{"compound": "LaPt5", "space_group": "P6/mmm", "system": "(10-10) facet", "method": "DFT-r2SCAN", "surface formation energy [J/m²]": 1.7}
{"compound": "Pt7SnSi2", "space_group": "I4/mmm", "system": "(105) surface", "method": "DFT-r2SCAN", "surface formation energy [J/m²]": 1.6}
{"compound": "La3Ga", "space_group": "Pm-3m", "system": "(100) surface", "method": "DFT-r2SCAN", "surface formation energy [J/m²]": 0.8}
{"compound": "boron carbide (B4C)", "space_group": "Cm", "system": "(201) facet", "method": "r²SCAN+rVV10", "remark": "may be polar", "surface formation energy [J/m²]": 3.9}